Calculated properties

compound, system, functional, boron–nitrogen distance for the bond that the reaction forms [Å], boron-nitrogen bond order from Mayer analysis for the bond that the reaction forms
transition state of the gas-phase ligand exchange Nb(N(CH3)2)5 + BH3 → NbH(N(CH3)2)4 + BH2N(CH3)2, "singlet path, step 2 of 2", ωB97X-D3(BJ), 1.43, 1.24